When the (010) facet of FePd$_2$Ni$_6$ (C2/m) (d$_{slab}$ = 7.1 Å) is calculated with hybrid DFT (HSE06), the WF is 4.2 eV. We ran hybrid DFT (HSE06) on the (101) facet of Mn$_2$Pd$_3$ (I4/mmm) (d$_{slab}$ = 9.0 Å) (remark: not the ground state) and found that its WF is 3.9 eV.